[ωB97X-D3(BJ)] gas-phase abstraction Rh(EtCp)(CO)2 + O → Rh(cyclo[C(CH2CH2)CHCHCHCH])(CO)2 + OH: activation entropy at 298 K and 1 bar (from separated reactants, triplet path) = -135.2 J/(mol K), zero-point contribution to the activation enthalpy (from separated reactants, triplet path) = -15.9 kJ/mol
[ωB97X-D3(BJ)] formation of V(SiClF2)Cl3 from VCl4 and SiF2 via gas-phase insertion: activation entropy at 298 K and 1 bar (from separated reactants, doublet path) = -139.2 J/(mol K), zero-point contribution to the activation enthalpy (from separated reactants, doublet path) = 1.6 kJ/mol